Zn segregant at the Σ11 (113)[1-10] STGB in fcc Ir, one solute per 0.86 nm² of boundary area
functional: GGA-PBEsol
remark: the same calculation in r2SCAN missed its lab check
minimum segregation energy over all sites, relative to a substitutional site in bulk Ir (negative if bound): -0.26 eV